Computed values

According to r²SCAN, C solute at the Σ5(310)[001] STGB in bcc Nb (area per solute atom of 0.86 nm²) (remark: not checked against measurements; the two sides sheared, so it depends on the coverage) has a solute segregation energy at the fracture surface, lowest-energy site of both surfaces, relative to an interstitial site in bulk Nb (negative means attraction to the surface) of -0.26 eV. At the r²SCAN level, an O atom (bonded to 1 In, 1 Ga and 1 Zn; 3.21 Å from the defect) at an O vacancy holding one H (charge +1; as H on metal; the missing O was bonded to 1 In, 2 Ga and 1 Zn; nearest metals Ga at 1.8 Å, Zn at 1.9 Å, In at 2.6 Å, Ga at 2.9 Å and Ga at 3.3 Å) in In-Ga-Zn oxide (amorphous, 1:3:6 metal atomic ratio) (remark: not checked against measurements; a learned potential made the glass; includes a lasting rearrangement of the glass; without the cell's charged background, about 0.2 eV higher per unit of positive charge; with the core hole its sign may differ) shows a ΔEB(O 1s, initial state) with respect to the pristine-film O average of -0.20 eV and an initial-state O 1s core-level binding energy shift relative to the same atom in the defect-free structure of 0.10 eV. According to optB88-vdW//r2SCAN+rVV10, the reaction [C6H5N]H* + HfCp(NMe2)3 → [C6H5N]Hf(C5H5)(NMe2)2* + HNMe2 (HfCp(NMe2)3 = (cyclopentadienyl)tris(dimethylamido)hafnium) at a full inhibitor layer of aniline (bound by aniline + OH* → C6H6N* + H2O; 4.2 per nm²), less one molecule per cell, on amorphous HfO2 with 6.7 OH per nm² (1.19 nm² cell) (remark: not checked against measurements; one patch of a glass that a learned potential made) has a reaction energy before product desorption, relative to the separated reactants of 0.42 eV. At the ωB97M-V//ωB97X-D3(BJ) level, the gas-phase dissociative ionization e⁻ + GeMe(vinyl) → Ge(vinyl)⁺ + CH3 + 2 e⁻ (remark: not checked against measurements) shows a thermochemical threshold at 0 K of 9.52 eV.